Computed values

| formula | symmetry | case | functional | remark | isotropic part of the zinc-67 hyperfine coupling [MHz] | axial component (A∥ − A_iso)/2 of the ⁶⁷Zn hyperfine tensor [MHz] |
|---|---|---|---|---|---|---|
| wurtzite ZnO | P63mc | Ag on Zn's site next to Mg on Zn's site, charge +1, spin 1, about C1 symmetry, nucleus: Zn with 4 O at 1.95 to 2.03 Å, 3.31 Å from the atom with the most spin | PBEsol on HSE06 geometries | the isotropic part lacks core polarization | -3.91 | -0.57 |